First-principles data

RuNi5Si6 (No. 25)
functional: r2SCAN meta-GGA
K0: 198 GPa

Ti2MnPt2CoAl2 (P-4m2)
functional: PET-OMat-S (machine-learned potential)
K0: 178 GPa